Calculated properties

With PBEsol, we obtain for AlSc2P3 (P-6m2) (at a pressure of 10 GPa) a calculated E_gap of 0.00 eV.
Calculations on VTaCSi (R3m) (at 10 GPa) with r2SCAN yield a calculated E_gap of 0.00 eV.
With revPBE, we obtain for SnTi2SrO6 (P4/mmm) a calculated E_gap of 1.51 eV.
With LAK, we obtain for SnHfSr2O6 (P4/mmm) a calculated E_gap of 3.84 eV.
Calculations on Zn3InAlO6 (R3m) with r²SCAN+D3(BJ) yield a calculated E_gap of 1.90 eV.
With PBE+SOC, we obtain for Ga2AsBr (R3m) a calculated E_gap of 1.13 eV.
Calculations on PtCo6Mn (P4/mmm) (biaxially strained by +1.5% in the (100) plane) with PBEsol yield a calculated E_gap of 0.00 eV.
Calculations on Fe4Pt (I4/mmm) with r2SCAN yield a calculated E_gap of 0.00 eV.